DFT results

Sn (Fm-3m); r2SCAN; DOS at E_F: 0.51 per eV per atom
orthorhombic HfSnTe3 (Pnma); r2SCAN with spin–orbit coupling; valence-band spin splitting Δ_v: 0.00 meV; VB spin-splitting coefficient α: 0.00 eV Å; conduction-electron spin splitting: 0.00 meV; conduction-band spin-splitting coefficient α: 0.00 eV Å